{"formula": "Ga2O3(010)", "sg": "Pbcn, orthorhombic", "case": "d_slab = 7.5 Å", "xc": "GGA-PBEsol", "IP [eV]": 6.64}
{"formula": "KYSiS4", "sg": "P2_1, monoclinic", "xc": "HSE", "calculated widest DOS gap near the Fermi level E_F [eV]": 3.902, "calculated energy separation between the highest filled and lowest empty states [eV]": 3.902}
{"formula": "HfPt2S3Se3", "sg": "Cm, monoclinic", "case": "2D sheet, layer count 2", "xc": "vdW-DF-C09", "remark": "doubtful", "IP [eV]": 5.62}
{"formula": "η-Fe5Si3", "case": "vanadium replacing Fe (8-fold site), 1 of 20 replaced", "xc": "GGA-PBEsol", "electronic DOS in a window of about ±0.4 eV centered on the Fermi energy [states/eV per atom]": 0.920, "spin polarisation near the Fermi level [%]": -23.45, "net μ_spin per cell [μ_B]": 26.61, "largest atomic spin magnetic moment [μ_B]": 1.733}